Simulation summary

| compound | system | functional | remark | bond length W-H [Å] | shortest bond length W-W [Å] | longest bond length W-W [Å] | bond length W-Si (to the adsorbate) [Å] |
|---|---|---|---|---|---|---|---|
| pristine tungsten (110) substrate | surface W atom (bonded to H and 10 W, and to Si of the adsorbate; level with the adsorbate-free surface's top heavy atom) beside reacted SiH2I2 (split into SiH2 (on W) and 2 × I (on W)), 0.88 nm⁻² coverage | r2SCAN+rVV10 | other products may be lower | 1.83 | 2.70 | 3.27 | 2.45 |